[r2SCAN meta-GGA] cubic Cu₃Au (#221), (111) coherent twin boundary, in-plane biaxial strain of −2% (negative = compressive) (remark: not checked against measurements): fault energy = 18.2 mJ/m²
[LDA on r²SCAN geometries] NiAl (Pm-3m), antiphase boundary on (110), with a shift of 1/2[1-11], after sliding sideways from the ideal structure, under 3% tensile strain along the plane's normal, counting the work against that constant stress (remark: the same calculation in r2SCAN missed its lab check): fault energy = 462 mJ/m²
[PBEsol on r²SCAN geometries] Si (Fd-3m), intrinsic stacking fault on (111), with 2×10²⁰ free electrons per cm³ (remark: not checked against measurements): fault energy = 36.7 mJ/m²
[HSE06 on r²SCAN geometries] cubic GaSb (#216), antiphase domain boundary on (110), 2% biaxial tensile strain in the plane (remark: not checked against measurements; the cell has little or no gap): fault energy = 197 mJ/m²